Simulation summary

When a (11-20) film of CaNbB4 (about 8 Å thick) is calculated with DFT-PBEsol, the work function φ is 3.60 eV.
We ran r2SCAN+rVV10 on Al on the Si site (Al_{Si}) in LaMn₂BSi₂ [P4/mmm, #123] (1 in 8) and found that its density of states within about 0.4 eV of the Fermi energy is 0.346 states/eV per atom, its spin polarisation in the vicinity of the Fermi level is -7.52 %, its cell spin magnetic moment is 21.37 μB and its highest spin moment of any atom is 2.865 μB.
We ran r2SCAN+D3(BJ)-ATM on K on the Ba site (K_{Ba}) in intermetallic BaSr [P6₃/mmc, #194] (1 in 18) and found that its substitution energy is 0.37 eV.
We ran DFT-HSE06 on the (11-20) surface of CoPdGe2Si2 [R3m] (4.0 Å film) and found that its work function φ is 4.58 eV.
When AuSbTe₂ [Cmmm, #65] is calculated with DFT-r2SCAN, the density of states within about 0.4 eV of the Fermi energy is 0.451 states/eV per atom.
We ran optB88-vdW on the (11-20) surface of ZnMoN2 [P63mc] (5.8 Å film) and found that its work function φ is 4.16 eV.
When the (10-10) surface of CoCuSn6 [R-3] (5.3 Å film) is calculated with BEEF-vdW, the work function φ is 4.64 eV.
We ran PET-OMat-S (machine-learned potential) on intermetallic Ta₂Co₃Sn [P6₃/mmc, #194] and found that its min. optical phonon freq. at Γ (imag. as negative) is 35.53 cm^-1.
When CsKLiAlH₆ [F4̄3m, #216] is calculated with AM05, the calculated bandgap energy is 2.14 eV.
We ran DFT-r2SCAN on S on the P site (S_{P}) in Ni₂PO₅ [Fddd, #70] (1 in 4) and found that its density of states within about 0.4 eV of the Fermi energy is 0.186 states/eV per atom, its cell spin magnetic moment is 0.001 μB and its highest spin moment of any atom is 1.516 μB.
We ran MVS on the (100) surface of CaMgZn2Al [I-4m2] (12.6 Å film) and found that its density of states within about 0.2 eV of the Fermi energy is 0.533 states/eV per atom.
We ran rev-vdW-DF2 on a (100)-oriented intermetallic SrAu₂Ag₂ surface [I4/mmm, #139] (8.3 Å film) (remark: doubtful) and found that its density of states within about 0.2 eV of the Fermi energy is 0.453 states/eV per atom.
We ran DFT-PBEsol on a slab cut parallel to the (010) plane of intermetallic Sc₄FeGa (about 12 Å thick (on the ordered crystal's own axes), with Mg for the outermost Sc) and found that its work function φ is 3.63 eV.
We ran MACE-MPA-0 (machine-learned potential) on RbKLiAs [P21/m] and found that its K0 is 15 GPa.
We ran DFT-r2SCAN on intermetallic Zr₂Pd₉Al [P4/mmm, #123] and found that its unit-cell parameter a is 3.969 angstrom and its c-axis length is 11.80 angstrom.
We ran HSE06+D3(BJ) on a neutral Al vacancy in Al2Se5 [C2/m] (42-atom cell, Se-rich) (remark: doubtful: it includes the strain energy of another functional's geometry) and found that its formation energy is 2.81 eV.
We ran DFT (LDA) on Hf3Ni4Si4 [Immm] and found that its density of states within about 0.4 eV of the Fermi energy is 0.381 states/eV per atom.
We ran HISS+SOC on a (110)-oriented intermetallic MoPtPdNi surface [P4mm, #99] (3.8 Å film) and found that its density of states within about 0.2 eV of the Fermi energy is 0.615 states/eV per atom.
We ran DFT-r2SCAN on the (10-11) surface of hcp Ru [P63/mmc] (10.2 Å film) and found that its density of states within about 0.2 eV of the Fermi energy is 1.021 states/eV per atom.
We ran PET-OMAD-S (machine-learned potential) on intermetallic Pt₃Ag₇ [Pmm2, #25] (remark: without LO-TO splitting) and found that its maximum zone-center phonon frequency (no LO-TO splitting) is 186 cm^-1.
We ran HISS on a (112̄0)-oriented intermetallic CsRb₃Au₄ surface [R3̄m, #166] (11.5 Å film) and found that its calculated smallest direct gap is 1.238 eV.
When intermetallic ScZrNi₂ [Fm3̄m, #225] is calculated with SevenNet-l3i5 (machine-learned potential) (remark: without LO-TO splitting), the maximum zone-center phonon frequency (no LO-TO splitting) is 205 cm^-1.
We ran DFT-r2SCAN on intermetallic Ta₂NbRu₃ [P4/mmm, #123] and found that its atomic volume is 15.9 Å³/atom.
When S substituting for Cl in CrFCl2 [Immm] (1 in 16) is calculated with MVS, the cell spin magnetic moment is 1.002 μB and the highest spin moment of any atom is 2.915 μB.